| crystal | symmetry | theory | result |
|---|---|---|---|
| VMn2Tl2Se4 | C2/m, No. 12 | r2SCAN meta-GGA | hole mass (along b) 2.0 m_e; hole mass (at 8° from the normal to the ab plane) 9.9 m_e; hole mass (at 8° from a) 26 m_e |
| CaAgPO4 | Cmcm | r2SCAN meta-GGA | hole mass (along c) 0.80 m_e; hole mass (along b) 2.5 m_e; hole mass (along a) 6.1 m_e |
| Cs4HTeBr | I4mm, No. 107 | r2SCAN+rVV10 | hole mass (in the ab plane) 1.8 m_e |
| CsCuSe4 | P212121 | r2SCAN+rVV10 | hole mass (along a) 2.5 m_e; hole mass (along b) 7.5 m_e; hole mass (along c) 9.8 m_e |